With ωB97M-V/SMD//B3LYP-D4, we obtain for Cd–Se bond scission in Cd(OH)(H2O)2-SeH, a molecular model of CdSe, via acidic hydrolysis with H3O⁺ in water (hydrolysis reaction, 3 additional explicit waters, etchant concentration 1 mol/L) (remark: this method missed its lab check; the change with temperature is unreliable; a structure keeps a stray imaginary mode; the metal has fewer neighbors than in many solids, so may react far more easily than its film; the metal may hold too few waters; ωB97M-V's barriers on metals are below measured ones) a free energy of activation ΔG_act (80 °C, max. rise from reactants or any prior minimum) of 49.0 kJ/mol, a log₁₀(k_TST/s⁻¹) per bond (80 °C, [etchant] = 1 M) of 5.6, a free energy of activation ΔG_act (160 °C, max. rise from reactants or any prior minimum) of 49.3 kJ/mol and a log₁₀(k_TST/s⁻¹) per bond (160 °C, [etchant] = 1 M) of 7.0.

Calculations on an N atom (bonded to 2 C and Si, and to Hf of the surface) of intact adsorbed SiH3(NEt2) on a-HfO2 (6.7 OH/nm²) (at a coverage of 0.84/nm²) with PBEsol ΔSCF on r2SCAN+rVV10 geometries (remark: not checked against measurements; one small patch, and a learned potential made the glass) yield a core-level N 1s binding-energy shift (relative to N bonded to 2 C and Si in gaseous SiH3(NEt2)) of -0.51 eV.

Calculations on an ordered substitutional alloy with Ga occupying 1/8 of the In sites in indium(III) phosphide (InP) [F-43m] (In7GaP8 (F-43m), uncharged cell, stretched in the [111] direction with all other strains free to relax) with PBEsol (remark: not checked against measurements; earlier instabilities weren't tested) yield a theoretical tensile strength, taken at the first true-stress peak of 12.0 GPa, a critical engineering strain ε_c at peak tensile stress of 15 % and a Δσ_ideal/σ_ideal(pure host) of -4.0 %.

Calculations on an O atom (neighbours Zn at 1.97 Å (which has 4 O), In at 2.04 Å (6 O), In at 2.09 Å (5 O)) in a-InGaZnO (In:Ga:Zn = 2:1:2) (defect-free, melt-quenched sample 6) with HSE06 ΔSCF on r2SCAN geometries (remark: not checked against measurements; a learned potential made the glass) yield an O 1s core-level binding energy shift relative to the O average in the defect-free film of -0.77 eV.